We ran PBE on monoclinic NaLi2F3 (#10) (+1% biaxial strain in the (010) plane) and found that its theoretical Eg is 7.52 eV.
When rhombohedral Co3NiSi4 (#146) (-1% biaxial strain in the (0001) plane) is calculated with WC, the theoretical Eg is 0.00 eV.
When PbTiO3 (P4mm) is measured, the electronic permittivity is 7 (300 K) and the refractive index is 2.6977 (at 589 nm). We ran revPBE+U on tetragonal PbTiO3 (P4mm) and found that its lowest optical phonon frequency at Γ (imaginary shown as negative) is 90.94 cm-1, its average electronic part of the relative permittivity is 5.535, its n_avg (long-wavelength limit, mean over directions) is 2.353 and its extraordinary minus ordinary refractive index is 0.015.
When B20 OsSi is calculated with PBEsol, the Voigt–Reuss–Hill shear modulus is 84.07 GPa, the polycrystalline Young's modulus (Hill) is 225.2 GPa, the elastic constant C11 is 275.4 GPa, the elastic constant C12 is 212.7 GPa and the elastic constant C44 is 158.6 GPa.
We ran PBE on hexagonal CoAl (#194) and found that its V/N is 12.4 Å³ per atom.
We ran HSE06 on monoclinic ordered Mg0.5Zn0.5O (#8) (remark: doubtful: it includes the strain energy of another functional's geometry) and found that its total energy minus that of the Cm configuration in which 56% of pairs are unlike is 0.682 meV atom⁻¹.
We ran HSE06@PBE on monoclinic ordered MgGe0.5Sn0.5N2 (#7) (-1% biaxial strain in the (001) plane) and found that its theoretical Eg is 2.85 eV.
When tetragonal Ba2InVO6 (#123) is calculated with PBEsol (remark: without LO-TO splitting), the ω_max(Γ) is 733 cm-1.